{"compound": "BaMgO2", "space_group": "P4/nmm", "system": "at 4 GPa", "method": "vdW-DF3-opt2", "theoretical minimum vertical band gap [eV]": 2.849}